Calculated properties

Calculations on Nb8Au (I4/mmm) with r²SCAN yield a width of the hyperbolic region of 0.00 eV and a ⟨ε_2^inter⟩ (800–2500 nm) of 70.
Calculations on WNi3Pt12 (P4/mmm) with r²SCAN yield a partial DOS of W 5d states at E_F per eV and W atom of 0.90, a partial DOS of Ni 3d states at E_F per eV and Ni atom of 1.29 and a partial DOS of Pt 5d states at E_F per eV and Pt atom of 0.87.
Calculations on K4CuAgAs2 (C2/m) with r2SCAN+rVV10 yield a density of states effective mass for electrons of 0.55 m₀, a N_c at 300 K of 1e+19 cm^-3, an energy separation to the next conduction band of 0.17 eV, an effective mass of holes of 2.9 m₀, a valence-band density-of-states effective mass of 2.8 m₀ and an effective DOS N_v (T = 300 K) of 1.1e+20 cm^-3.
With r²SCAN, we obtain for ordered Hg0.5Zn0.5O (Pna21) a principal EFG component V_zz at the Zn site of -3.21 ×10²¹ V/m², a quadrupole asymmetry parameter for zinc of 0.54, a Zn quadrupolar coupling constant C_Q (absolute value) of 9.48 MHz and a highest ν_NQR(Zn) of 2.71 MHz.
Calculations on La4Sb3N2 (C2/m) with r2SCAN+rVV10 yield a mean atomic volume of 29.4 Å³/atom.
With r2SCAN shifted to the HSE06 gap, we obtain for Yb2Zn(SO4)2(TeO3)2 (P-1) a threshold energy for direct absorption of 1 per micrometer of 4.53 eV, a theoretical E_onset − E_g of 0.06 eV, a threshold energy for direct absorption of 10 per micrometer of 5.12 eV, an absorption coefficient at 589 nm from direct transitions of 0.00 per μm and a photovoltaic efficiency limit of a 0.5 μm film from direct optical transitions of 0.0 %.
Calculations on Tl3BiNp2O9 (P-3m1) with r²SCAN yield an absolute value of the spin moment μ_S at the Np site (SOC included) of 0.98 μB.
Calculations on Mg4PdAu3 (R-3m) with r²SCAN yield a bulk modulus of 95 GPa.
Calculations on Dy3Co2Ge4 (C2/m) with r²SCAN yield a second-order elastic constant C44 of 54.6 GPa, a second-order elastic constant C55 of 53.4 GPa, a second-order elastic constant C66 of 81.4 GPa, a second-order elastic constant C15 of 9.2 GPa, a second-order elastic constant C25 of 9.5 GPa and a second-order elastic constant C35 of -17.2 GPa.
Calculations on Hf2CoAs (P21/m) with r²SCAN yield an average QTAIM atomic volume of Hf of 14.4 Å³, an average QTAIM atomic volume of Co of 17.9 Å³ and an average QTAIM atomic volume of As of 21.7 Å³.
With r²SCAN, we obtain for AgPdIrO6 (P-31c) a magnon band width of 53 meV.
Calculations on Cs4Rb3NaBr8 (R-3m) with r2SCAN+rVV10 yield a CBM effective mass of 0.39 m₀.
With r²SCAN, we obtain for La2NiIr3Al4 (P-4m2) a formation enthalpy of -0.85 eV/atom.
With r²SCAN, we obtain for Sc6Pb5 (Ibam) a plasma energy of 1.60 eV, an rms band velocity at the Fermi level of 1.90 ×10⁵ m/s, a ρλ of 42.4 ×10⁻¹⁶ Ω m², a ħω_p,min of 1.44 eV, a plasma frequency along the direction where it is highest of 1.74 eV and a ρλ product along the best axis of 41.8 ×10⁻¹⁶ Ω m².
With r2SCAN+rVV10, we obtain for BiCdBr (Cm) an in-plane electron effective mass of 0.19 m₀, a density of states effective mass for electrons of 0.34 m₀, a N_c at 300 K of 5e+18 cm^-3, an energy separation to the next conduction band of 1.55 eV, an effective mass of holes of 0.57 m₀ and an intralayer hole effective mass of 0.45 m₀.
With r²SCAN, we obtain for La4GaAl3 (Pmm2) a N(E_F) of 0.59 per eV per atom.